formula, symmetry, case, functional, remark, work function [eV]
Ti2Nb2C3, C2/m, "(001) surface, 15.8 Å film", v2-sregTM, -, 3.53
GeSbTe₃, -, "Pb dopant on a Sb site (Pb_Sb) in a sheet, 1 of 8 replaced", r²SCAN, -, 5.05
Co₂Pt, -, "(110)-oriented film, ~7 Å thick ({100} of the parent cubic lattice), outermost Co replaced by Fe", PBEsol+SOC, -, 5.03
CoPt, -, "(001)-oriented film, slab thickness of about 7 Å", LDA, -, 5.86
Ca₂LaCu (110), #99, slab thickness = 7.6 Å, PBEsol, -, 2.88
CoCuAl₃ (112̄0), #160, slab thickness = 6.8 Å, PBEsol, -, 4.21
Ir₂Ni₃ (101̄1), #166, slab thickness = 4.5 Å, r²SCAN, -, 4.93
IrAl₃ (001), #63, slab thickness = 12.7 Å, MS-B86bl, -, 4.24
NiCu₈ (001), #139, slab thickness = 3.6 Å, r²SCAN, -, 4.77
Sn₂O₃, -, "P dopant on a Sn site (P_Sn) (6-fold site) in a sheet, 1 of 12 replaced", WC, doubtful, 3.49
Ba₂SrMg (110), #123, slab thickness = 15.3 Å, PBEsol, doubtful: the differences between the cells may be largely numerical noise or rounding, 2.56
ordered W₀.₅Mo₀.₅Si (110), #99, slab thickness = 6.7 Å, optB86b-vdW, -, 4.67
CoAg₂Cu (112̄0), #160, slab thickness = 6.8 Å, HSE06, "doubtful: the run may have ended in a false, metastable or unconverged electronic or spin state", 4.05
CrRh3, -, "(100) film, about 8 Å thick, with Ga for the outermost Cr", r²SCAN, doubtful, 4.78
CaTl₃ (311), #221, slab thickness = 8.6 Å, vdW-DF-C09, -, 3.06
ordered TaNiGe₀.₅Si₀.₅ (110), #26, slab thickness = 9.8 Å, BEEF-vdW, -, 5.19